First-principles data

V_O carrying 2 extra H atoms near the amorphous SiO2/orthorhombic Hf0.5Zr0.5O2(100) interface, z = 5.7 Å into amorphous SiO2, with z = 0 at interface 1 / HSE06 (remark: one site in one model; shallow levels aren't counted; the passivant doesn't stay bonded at the defect; includes a wider rearrangement of the stack) / preferred charge state with E_F at the top of the valence band of orthorhombic Hf0.5Zr0.5O2: 4 e / stable charge state with the Fermi level at the CBM of orthorhombic Hf0.5Zr0.5O2: 0.00 e